Calculated properties

Task: estimate the r2SCAN result for HfSi3C4 in P3m1, trigonal (pressure: 20 GPa).
Answer: volume 11 Å³/atom

Task: estimate the PET-OMat-S (machine-learned potential) result for MgNb2Se6 in P4_2/mnm, tetragonal.
Answer: volume 25 Å³/atom